First-principles data

r²SCAN predicts that tetragonal SrIr2Al2 [P4/nmm] has a colour CIELAB (L*) of 80, a colour CIELAB (a*) of 0.00, a colour CIELAB (b*) of 1 and a colour CIELAB (C*) of 1.
r²SCAN predicts that hexagonal Ti4InC2As [P-6m2] has a colour CIELAB (L*) of 75, a colour CIELAB (a*) of 1, a colour CIELAB (b*) of 4 and a colour CIELAB (C*) of 4.
r²SCAN predicts that tetragonal Y2Ir4Ga3Al [P-4m2] has a colour CIELAB (L*) of 78, a colour CIELAB (a*) of 1, a colour CIELAB (b*) of -1 and a colour CIELAB (C*) of 2.
r²SCAN+rVV10 predicts that tetragonal Sc2ZrSb3 [I4/mmm] has a colour CIELAB (L*) of 72, a colour CIELAB (a*) of -1, a colour CIELAB (b*) of -1 and a colour CIELAB (C*) of 2.
r²SCAN predicts that orthorhombic Mg2ZrZn [Pmmm] has a colour CIELAB (L*) of 74, a colour CIELAB (a*) of 4, a colour CIELAB (b*) of 4 and a colour CIELAB (C*) of 6.
r²SCAN predicts that orthorhombic Y2Sn5 [Pmmn] has a colour CIELAB (L*) of 82, a colour CIELAB (a*) of 0.00, a colour CIELAB (b*) of 4 and a colour CIELAB (C*) of 4.
r²SCAN gives hexagonal TiNbNi6 [P-6m2] a colour CIELAB (L*) of 84, a colour CIELAB (a*) of -1, a colour CIELAB (b*) of 0.00 and a colour CIELAB (C*) of 1.
r²SCAN gives orthorhombic Y6Ru5Ga [Immm] a colour CIELAB (L*) of 74, a colour CIELAB (a*) of 4, a colour CIELAB (b*) of 10 and a colour CIELAB (C*) of 11.
r²SCAN gives monoclinic LaHfNbN3 [P21/m] a colour CIELAB (L*) of 65, a colour CIELAB (a*) of 2, a colour CIELAB (b*) of -2 and a colour CIELAB (C*) of 3.
r²SCAN gives hexagonal HfPdZn4 [P6/mmm] a colour CIELAB (L*) of 77, a colour CIELAB (a*) of -3, a colour CIELAB (b*) of 7 and a colour CIELAB (C*) of 8.
r²SCAN gives B2 ZrCu a colour CIELAB (L*) of 75, a colour CIELAB (a*) of -1, a colour CIELAB (b*) of 8 and a colour CIELAB (C*) of 8.
r²SCAN+rVV10 predicts that tetragonal K3Ag2Cl6 [I4/mmm] has a colour CIELAB (L*) of 31, a colour CIELAB (a*) of -10, a colour CIELAB (b*) of 12 and a colour CIELAB (C*) of 15.
r²SCAN gives CuGa8 [I4/mmm] a colour CIELAB (L*) of 97, a colour CIELAB (a*) of 0.00, a colour CIELAB (b*) of 1 and a colour CIELAB (C*) of 1.
r²SCAN predicts that orthorhombic Y3In11 [Immm] has a colour CIELAB (L*) of 86, a colour CIELAB (a*) of 1, a colour CIELAB (b*) of -1 and a colour CIELAB (C*) of 1.
r²SCAN predicts that orthorhombic TiNb3Ga2 [Cmmm] has a colour CIELAB (L*) of 79, a colour CIELAB (a*) of 0.00, a colour CIELAB (b*) of 2 and a colour CIELAB (C*) of 3.
r²SCAN gives orthorhombic LaAuAl [Pnma] a colour CIELAB (L*) of 79, a colour CIELAB (a*) of -1, a colour CIELAB (b*) of 2 and a colour CIELAB (C*) of 3.
r²SCAN predicts that Ca2Au4Zn3 [Cmce] has a colour CIELAB (L*) of 88, a colour CIELAB (a*) of 0.00, a colour CIELAB (b*) of 3 and a colour CIELAB (C*) of 3.
r²SCAN gives tetragonal Sr2AgAu3Ga4 [P-4m2] a colour CIELAB (L*) of 86, a colour CIELAB (a*) of -2, a colour CIELAB (b*) of 3 and a colour CIELAB (C*) of 4.
r²SCAN gives hexagonal GdPdTl [P-62m] a colour CIELAB (L*) of 76, a colour CIELAB (a*) of 4, a colour CIELAB (b*) of 1 and a colour CIELAB (C*) of 4.
r²SCAN gives orthorhombic Nb4Mn3Ru [Pmmm] a colour CIELAB (L*) of 83, a colour CIELAB (a*) of -1, a colour CIELAB (b*) of 2 and a colour CIELAB (C*) of 2.
r²SCAN gives rhombohedral ScPd3Ga3 [R-3] a colour CIELAB (L*) of 81, a colour CIELAB (a*) of 2, a colour CIELAB (b*) of 3 and a colour CIELAB (C*) of 3.
r²SCAN gives tetragonal Y5Al2Bi [I4/mcm] a colour CIELAB (L*) of 73, a colour CIELAB (a*) of 1, a colour CIELAB (b*) of 10 and a colour CIELAB (C*) of 10.
r²SCAN predicts that orthorhombic Ni5In3Sn2 [Cmcm] has a colour CIELAB (L*) of 73, a colour CIELAB (a*) of 3, a colour CIELAB (b*) of 2 and a colour CIELAB (C*) of 3.
r²SCAN predicts that monoclinic Sr2Cu3Zn2 [C2/m] has a colour CIELAB (L*) of 81, a colour CIELAB (a*) of 1, a colour CIELAB (b*) of 12 and a colour CIELAB (C*) of 12.